{"compound": "rock-salt MgS", "space_group": "Fm-3m", "system": "(001) surface, 15.7 Å film", "method": "LDA (VWN)", "remark": "doubtful: it includes the strain energy of another functional's geometry", "surface energy γ [J/m2]": 0.60}
{"compound": "B1 C1 Li1", "space_group": "P63/mmc", "system": "(11-20) surface plane, 8.2 Å thick", "method": "GGA-PBEsol", "remark": "doubtful: it includes the strain energy of another functional's geometry", "surface energy γ [J/m2]": 3.20}